crystal, space group, case, theory, remark, result
Ge2N2O, Cmc21, -, GGA-PBE, -, maximum first-shell O–neighbour separation r_max 1.794 Å
O4TiZr, Cmmm, under biaxial strain of -2.4% in the (100) plane, GGA-PBE, -, maximum first-shell O–neighbour separation r_max 2.077 Å; out-of-plane strain ε⊥ for the (100) orientation 1.118 %
MoO6W, P21, under +3.38% shear between [100] and [010], GGA-PBEsol, doubtful, maximum first-shell O–neighbour separation r_max 1.913 Å
Fe3Ni3O8, Imm2, -1.6% [001] uniaxial strain, GGA-PBEsol, doubtful, maximum first-shell O–neighbour separation r_max 1.972 Å; mean strain normal to the load axis 0.652 %
Pb2SbVO6, Amm2, +1% uniaxial strain along [010], GGA-PBEsol, -, maximum first-shell O–neighbour separation r_max 2.092 Å; mean strain normal to the load axis -0.249 %
N2OSi2, Cmc21, +0.5% [001] uniaxial strain, GGA-PBE, -, maximum first-shell O–neighbour separation r_max 1.639 Å; mean strain normal to the load axis -0.060 %
karrooite (MgTi2O5), Cmcm, +0.5% biaxial strain in the (001) plane, GGA-PBE, -, maximum first-shell O–neighbour separation r_max 2.074 Å; out-of-plane strain ε⊥ for the (001) orientation -0.382 %
O4SnTi, Pnc2, -2.4% [010] uniaxial strain, GGA-PBE, -, maximum first-shell O–neighbour separation r_max 2.228 Å; mean strain normal to the load axis 0.888 %
BO4P, P1, under biaxial strain of -1% in the (001) plane, GGA-PBEsol, -, maximum first-shell O–neighbour separation r_max 1.650 Å; out-of-plane strain ε⊥ for the (001) orientation 0.261 %
Cs2O3Pb, Cmc21, +1% [001] uniaxial strain, GGA-PBE, -, maximum first-shell O–neighbour separation r_max 2.232 Å; mean strain normal to the load axis -0.224 %
Hf3ZrO8, Amm2, +0.75% biaxial strain in the (001) plane, GGA-PBE, -, maximum first-shell O–neighbour separation r_max 2.086 Å; out-of-plane strain ε⊥ for the (001) orientation -0.292 %
antipolar orthorhombic HfO2, -, under biaxial strain of +1.6% in the (001) plane, GGA-PBEsol, -, maximum first-shell O–neighbour separation r_max 2.218 Å; out-of-plane strain ε⊥ for the (001) orientation -1.138 %
K2O3Zr, Pnma, -, r²SCAN, -, maximum first-shell O–neighbour separation r_max 2.107 Å
Cd2GaInO8Sc2, C2/m, under biaxial strain of -1% in the (010) plane, GGA-PBE, -, maximum first-shell O–neighbour separation r_max 2.219 Å; out-of-plane strain ε⊥ for the (010) orientation 0.853 %
O2SnZn, Pm, at a pressure of 1.5 GPa, rev-vdW-DF2, -, maximum first-shell O–neighbour separation r_max 2.135 Å; volumetric strain -8.455 %
O2Si, P212121, under biaxial strain of +1.5% in the (100) plane, GGA-PBE, -, maximum first-shell O–neighbour separation r_max 1.626 Å; out-of-plane strain ε⊥ for the (100) orientation 0.369 %
NbO9Ru2Sr3, Cmmm, under biaxial strain of +1% in the (001) plane, GGA-PBE, -, maximum first-shell O–neighbour separation r_max 2.035 Å; out-of-plane strain ε⊥ for the (001) orientation -0.600 %
M'-type O4TaY, -, under biaxial strain of -1.5% in the (100) plane, GGA-PBEsol, -, maximum first-shell O–neighbour separation r_max 1.975 Å; out-of-plane strain ε⊥ for the (100) orientation 1.015 %
Al2TaNbO8, Cm, +1% biaxial strain in the (010) plane, GGA-PBE, -, maximum first-shell O–neighbour separation r_max 2.224 Å; out-of-plane strain ε⊥ for the (010) orientation -0.651 %
IrO5W, Amm2, -, r²SCAN, -, maximum first-shell O–neighbour separation r_max 2.089 Å
HfO8Ti2Zr, Pm, under biaxial strain of -1% in the (001) plane, GGA-PBE, -, maximum first-shell O–neighbour separation r_max 2.147 Å; out-of-plane strain ε⊥ for the (001) orientation 1.207 %
GeMgO3, Cm, -, r²SCAN, doubtful: the result may have an error that comes from the set-up or the analysis, maximum first-shell O–neighbour separation r_max 2.149 Å
Na4SnO4, P-1, -2% uniaxial strain along [001], GGA-PBE, -, maximum first-shell O–neighbour separation r_max 2.007 Å; mean strain normal to the load axis 0.629 %
GeHfO3, Amm2, at a pressure of 3 GPa, GGA-PBE, -, maximum first-shell O–neighbour separation r_max 2.061 Å; volumetric strain -2.284 %